Formula  System  Method  Remark  avg. phonon-defect scattering rate (ΔM only, f = 2 THz) [ns⁻¹]  avg. phonon-defect scattering rate (ΔM only, f = 3 THz) [ns⁻¹]  avg. phonon-defect scattering rate (ΔM only, f = 4 THz) [ns⁻¹]  avg. phonon-defect scattering rate (ΔM only, f = 6 THz) [ns⁻¹]  avg. phonon-defect scattering rate (ΔM only, f = 8 THz) [ns⁻¹]  avg. phonon-defect scattering rate (ΔM only, f = 12 THz) [ns⁻¹]
zinc-blende silicon carbide  C-site W (W_C), charge +4, W relaxed off the site, like an interstitial beside a vacancy, no free-carrier scattering, 1e20 defects/cm³  r2SCAN + T-matrix and Boltzmann transport  this method missed its lab check on dopants that give free carriers  4.0  50  720  140  66  78